DFT results

Calculations on TaTi4WRu6 in Imm2, no. 44 with PET-OMat-S (machine-learned potential) yield a shear sound speed (polycrystalline) of 2.722 km/s and a Debye characteristic temperature from elastic data of 369.6 K.

Calculations on Fe6Pd8CoNi in Cmmm, no. 65 with EAM (force field) yield a shear sound speed (polycrystalline) of 2.320 km/s and a Debye characteristic temperature from elastic data of 328.1 K.